Simulation summary

NaLiTe in #62, bromine-on-tellurium substitution (BrTe), on 1 of 8 sublattice sites; HSE06 (remark: doubtful); net spin moment of the cell 0.500 μB; largest spin moment on one atom 0.009 μB
KCr₃S₅ in #12, neutral vacancy on the sulfur sublattice (VS) (site 4 of 5), 36-atom supercell; r²SCAN+rVV10 (remark: not the ground state); net spin moment of the cell 38 μB; largest spin moment on one atom 3.356 μB
ScVO₄ in #15, titanium-on-scandium substitution (Ti_Sc), on 1 of 4 sublattice sites; vdW-DF2; net spin moment of the cell 0.959 μB; largest spin moment on one atom 0.781 μB
perovskite KNiF₃, strontium-on-potassium substitution (SrK), on 1 of 6 sublattice sites; LDA (remark: doubtful); net spin moment of the cell 0.001 μB; largest spin moment on one atom 1.367 μB
wurtzite GaP in P63mc, Fe substituting for Ga, 1 in 18; WC (remark: doubtful: the moment doesn't fit the electron count, so bands are partly filled on this k-mesh); net spin moment of the cell 4.342 μB; largest spin moment on one atom 3.056 μB
YTaO₄ in #31, neutral yttrium-on-tantalum antisite defect (YTa), 24-atom supercell; mBEEF; net spin moment of the cell 2 μB; largest spin moment on one atom 0.620 μB
BaTiAs₂O₈ in #147, neutral titanium-on-arsenic antisite defect (TiAs), 36-atom supercell; r²SCAN+D3(BJ) (remark: doubtful: the cell isn't fully relaxed); net spin moment of the cell 1 μB; largest spin moment on one atom 0.197 μB
InN in #216, niobium-on-indium substitution (NbIn), on 1 of 16 sublattice sites; LDA (remark: doubtful); net spin moment of the cell 0.000 μB